Computed values

1. clean (100) facet of the cubic polymorph of TaN (distorted structure), surface Ta atom (bonded to 5 N, and to C of the adsorbate; 0.7 Å below the adsorbate-free surface's top heavy atom) beside intact adsorbed SiMe3(NHSiMe3), surface coverage 0.65 nm⁻²: r2SCAN ΔSCF on r2SCAN+rVV10 geometries (remark: its lab check passed, but had no case like this; the thin slab distorts; the surface is metastable, as it has a lower form; the slab is probably too thin, so it may be 0.4 eV off; at best metastable, as a reacted form is lower) Ta 4f7/2 CLS relative to the substrate component -0.12 eV, initial-state contribution to the Ta 4f7/2 core-level shift relative to the substrate peak -0.23 eV, final-state term of ΔEB(Ta 4f7/2) relative to the substrate peak 0.11 eV